DFT results

When AlLuO3 (P-3m1) is calculated with PBEsol, the enthalpy of formation is -3.1 eV atom⁻¹. We ran PBE on In2Ga5As7 (R3m) (+2% (0001) biaxial strain) and found that its ε⊥ (normal to the (0001) plane) is -0.912 %. We ran GW (G₀W₀@PBE) on GaAlBN3 (P3m1) (pressurized to 6 GPa) and found that its calculated min. direct gap is 4.804 eV. We ran MACE-MPA-0 (machine-learned potential) on WMo2N3 (P63/mmc) and found that its average volume per atom is 10 A^3/atom.